{"formula": "4H-carborundum", "sg": "P6₃mc, #186", "case": "N substitutional on C adjacent to a Ti substitutional on Si, 4H polytype, charge 0, spin 1/2, on the hexagonal site of C and the quasi-cubic site of Si, about Cs symmetry, nucleus: Si with 4 C at 1.85 to 1.91 Å, 3.22 Å from the atom with the most spin, mean of 2 alike", "xc": "DD-PBE0 on HSE06 geometries", "remark": "the isotropic part lacks core polarization", "²⁹Si isotropic hyperfine coupling constant [MHz]": -11.9, "anisotropic ²⁹Si hyperfine constant b (A∥ = a + 2b) [MHz]": -0.64}
{"formula": "zinc-blende SiGe", "sg": "F-43m", "case": "Co on Si's site, an ordered alloy, charge -1, spin 1, about Cs symmetry, nucleus: Si with 4 Ge at 2.39 to 2.41 Å, 3.92 Å from the atom with the most spin, mean of 2 alike", "xc": "PBEsol on HSE06 geometries", "remark": "the isotropic part lacks core polarization", "²⁹Si isotropic hyperfine coupling constant [MHz]": -8.37, "anisotropic ²⁹Si hyperfine constant b (A∥ = a + 2b) [MHz]": -1.07}
{"formula": "diamond cubic elemental silicon", "sg": "Fd3̄m, #227", "case": "substitutional Zn adjacent to the Na interstitial, charge 0, spin 1/2, about Cs symmetry, nucleus: Si with 4 Si at 2.35 to 2.36 Å, 6.05 Å from the atom with the most spin, mean of 2 alike", "xc": "PBEsol on HSE06 geometries", "remark": "probably depends on the cell's size; the isotropic part lacks core polarization", "²⁹Si isotropic hyperfine coupling constant [MHz]": -5.50, "anisotropic ²⁹Si hyperfine constant b (A∥ = a + 2b) [MHz]": -3.28}
{"formula": "θ-aluminium oxide", "case": "Si substitutional on Al adjacent to a Si substitutional on Al, charge -1, spin 1/2, on the Al site with 4 O at a mean 1.77 Å and the Al site with 6 O at a mean 1.93 Å, about Cs symmetry, nucleus: Si with 3 O at 1.67 to 1.70 Å and 1 Si at 2.23 Å, part of the defect and with the most spin", "xc": "r2SCAN on HSE06 geometries", "remark": "this charge is never the stable one; the isotropic part lacks core polarization", "²⁹Si isotropic hyperfine coupling constant [MHz]": -86.9, "anisotropic ²⁹Si hyperfine constant b (A∥ = a + 2b) [MHz]": -18.3}
{"formula": "sinoite (disilicon dinitride oxide)", "case": "P substitutional on Si adjacent to a P substitutional on Si, charge -1, spin 1/2, about C1 symmetry, nucleus: Si with 1 O at 1.62 Å and 3 N at 1.71 to 1.74 Å, 2.63 Å from the atom with the most spin", "xc": "hybrid DFT (HSE06)", "remark": "this charge is never the stable one; the isotropic part lacks core polarization", "²⁹Si isotropic hyperfine coupling constant [MHz]": -9.66, "anisotropic ²⁹Si hyperfine constant b (A∥ = a + 2b) [MHz]": -1.23}
{"formula": "β-trisilicon tetranitride", "sg": "P6₃/m, #176", "case": "Ir substitutional on Si, charge -2, spin 1/2, about C1 symmetry, nucleus: Si with 4 N at 1.64 to 1.76 Å, 3.12 Å from the atom with the most spin", "xc": "DD-PBE0 on HSE06 geometries", "remark": "the ground state is unsure; the isotropic part lacks core polarization", "²⁹Si isotropic hyperfine coupling constant [MHz]": 7.70, "anisotropic ²⁹Si hyperfine constant b (A∥ = a + 2b) [MHz]": -1.16}
{"formula": "hafnon (hafnium orthosilicate)", "case": "F substitutional on O adjacent to a Ti substitutional on Hf, charge 0, spin 1/2, about Cs symmetry, nucleus: Si with 4 O at 1.62 to 1.63 Å, 3.45 Å from the atom with the most spin", "xc": "DD-PBE0 on HSE06 geometries", "remark": "the isotropic part lacks core polarization", "²⁹Si isotropic hyperfine coupling constant [MHz]": -5.35, "anisotropic ²⁹Si hyperfine constant b (A∥ = a + 2b) [MHz]": -0.67}
{"formula": "zircon-type ZrSiO₄", "case": "F substitutional on O, charge 0, spin 1/2, about Cs symmetry, nucleus: Si with 4 O at 1.63 to 1.64 Å, 3.65 Å from the atom with the most spin", "xc": "r2SCAN on HSE06 geometries", "remark": "this charge is never the stable one; the isotropic part lacks core polarization", "²⁹Si isotropic hyperfine coupling constant [MHz]": -15.1, "anisotropic ²⁹Si hyperfine constant b (A∥ = a + 2b) [MHz]": -0.50}
{"formula": "alpha-quartz SiO2", "sg": "P3221", "case": "C on Si's site next to interstitial Na, charge 0, spin 1/2, about C1 symmetry, nucleus: Si with 4 O at 1.61 to 1.62 Å, 2.9 Å from the atom with the most spin", "xc": "DD-PBE0 on HSE06 geometries", "remark": "the isotropic part lacks core polarization", "²⁹Si isotropic hyperfine coupling constant [MHz]": -45.0, "anisotropic ²⁹Si hyperfine constant b (A∥ = a + 2b) [MHz]": -3.54}
{"formula": "2H-aluminium nitride", "case": "Li substitutional on Al adjacent to a Si substitutional on Al, charge 0, spin 1/2, about C1 symmetry, nucleus: Si with 4 N at 1.71 to 1.80 Å, part of the defect, 3.78 Å from the atom with the most spin", "xc": "PBEsol on HSE06 geometries", "remark": "the isotropic part lacks core polarization", "²⁹Si isotropic hyperfine coupling constant [MHz]": 1.22, "anisotropic ²⁹Si hyperfine constant b (A∥ = a + 2b) [MHz]": -0.20}